Computed values

With r2SCAN, we obtain for a neutral Ir vacancy in La3Ir (space group Pnma) (Ir-rich) an E_f of 2.43 eV. With r2SCAN with HSE06 band edges, we obtain for a phosphorus vacancy (V_P) in IrP₂ (space group P2₁/c) (site 4e at 0.34 0.62 0.13, in the growth that favours it most) (remark: further charges may be stable) a ΔEf(q = +2) with the Fermi energy at the VBM of 2.54 eV, a ΔEf(q = +1) with the Fermi energy at the VBM of 2.18 eV, a ΔEf(q = 0) with the Fermi energy at the VBM of 2.84 eV, a ΔEf(q = -1) with the Fermi energy at the VBM of 3.75 eV, a ΔEf(q = -2) with the Fermi energy at the VBM of 5.25 eV and a ΔEf(q = -3) with the Fermi energy at the VBM of 7.00 eV. Calculations on a native calcium interstitial (Caᵢ) in scheelite-type CaSeO₄ (in equilibrium with the phases into which the crystal would decompose) with r2SCAN with HSE06 band edges (remark: further charges may be stable) yield an energy of defect formation with the Fermi level at the gap centre of 4.95 eV. Calculations on In on Cd's site in Cd2ZnSe3 (space group Imm2) (in the growth that favours it most) with r2SCAN+rVV10 with HSE06 band edges yield an energy of defect formation with the Fermi level at the gap centre of -0.31 eV.